Calculated properties

At the DFT (r2SCAN) level, La₃InCrS₇ (P1, No. 1) shows a net magnetization of 0.00 μ_B/atom.

At the DFT (r2SCAN) level, Zr3PtAl3Si2 (P-62m) shows a net magnetization of 0.12 μ_B/atom.